First-principles data

Task: estimate the HSE06 result for Y7RuI12 [R-3].
Answer: maximum local spin moment 0.095 μ_B

Task: estimate the r²SCAN+rVV10 result for the (11-20) surface of RbLiRhF6 [#149] (film 7.9 angstroms in thickness).
Answer: maximum local spin moment 0.617 μ_B

Task: estimate the PBEsol result for CsFeS2O8 [#147] (remark: not the ground state).
Answer: maximum local spin moment 3.952 μ_B

Q: What does BLYP give for a substitutional Co impurity at the Cu site (Co_Cu) in La5CuBi3 [#193] (1 in every 4 substituted)?
A: The maximum local spin moment is 0.004 μ_B.